Calculated properties

[DFT-r2SCAN] ScPt₂In₂ in Pmmn: magnetic moment = 0.00 μB per atom
[DFT-r2SCAN] NaCd₂AlO₄ in Pmn2₁: magnetic moment = 0.00 μB per atom
[DFT-r2SCAN] Sr₃La₅Al₈O₂₄ in Pm3̄m (remark: the magnetic order is undecided): magnetic moment = 0.07 μB per atom
[r²SCAN+rVV10] GeS (germanium monosulfide) in Pmmn: magnetic moment = 0.00 μB per atom